HSE06-D3//r2SCAN+rVV10 predicts that pyridine adsorbed on AlN(10-10), with one OH on each top Al and one H on each top N (adsorbed as the whole molecule, 1.08 per square nanometre) (remark: not checked against measurements; the surface is metastable, as it has a lower form) has a binding energy to the surface (negative if bound) of -0.64 eV.
r2SCAN+rVV10 gives Hf(NEtMe)4 adsorbed on fluorinated bixbyite Y2O3(111), with 3.1 bridging F per nm² (adsorbed as the whole molecule, 0.52 per square nanometre) (remark: not checked against measurements) a binding energy to the surface (negative if bound) of -2.22 eV.
r2SCAN+rVV10 gives HNMe2 adsorbed on fluorinated α-Al2O3(1-102), with 8.2 terminal F and 8.2 bridging F per nm² (coverage 0.82 per nm², intact) (remark: not checked against measurements; the surface is metastable, as it has a lower form; a bond of the surface opens) a binding energy to the surface (negative if bound) of -2.29 eV.
rev-vdW-DF2//r2SCAN+rVV10 gives H₂ adsorbed on fluorinated anatase TiO₂(101), with 5.2 terminal F and 5.2 bridging F per nm² (adsorbed as the whole molecule, 0.86 per square nanometre) (remark: not checked against measurements) a binding energy to the surface (negative if bound) of -0.06 eV.
r2SCAN+rVV10//rev-vdW-DF2 gives surface-bound Al(CH₃)₂F on aluminum-terminated Ni₂Al₃(101̄1) (remark: the same calculation in rev-vdW-DF2 missed its lab check) a ΔE_ads (negative for stable adsorption) of -1.87 eV and an energy of formation from Al(s), CH₄(g), HF(g) and H₂(g) of -1.86 eV.
r2SCAN+rVV10//rev-vdW-DF2 predicts that atomically adsorbed chlorine on I-covered Al₃Ta(110) (Al-terminated, initial I coverage 2.9 per nm²) (slab cell with a surface area of 1.4 nm²) (remark: the same calculation in rev-vdW-DF2 missed its lab check on clean surfaces) has a ΔE_ads (negative for stable adsorption) of -3.69 eV and an E_ads − E_ads(clean surface), positive if weaker of 0.23 eV.
rev-vdW-DF2 gives SiHCl3 adsorbed on Si-terminated NiSi2(111) precovered with 5.2 CH2CHCH2 per nm² (1.15 nm² cell) (remark: this method missed its lab check on clean surfaces; the surface itself rearranges; the layer has a lower arrangement that the search missed; the search may have missed a lower arrangement of the layer) a ΔE_ads (negative for stable adsorption) of -0.43 eV and an E_ads − E_ads(clean surface), positive if weaker of -0.04 eV.
optB88-vdW//rev-vdW-DF2 gives CO adsorbed on Si/Ti-terminated Ti5Si3(0001) (remark: the same calculation in rev-vdW-DF2 missed its lab check; the program warned about an electronic state) a ΔE_ads (negative for stable adsorption) of -2.53 eV and a ΔE_f (vs. CH₄(g), H₂O(g), H₂(g)) of 0.10 eV.